{"compound": "InSc2N3", "space_group": "Pmmm, No. 47", "system": "Cd-for-In substitution (Cd_In), 1 in 4", "method": "PET-MAD-S 1.6 (machine-learned potential)", "ΔE_sub [eV]": 1.4}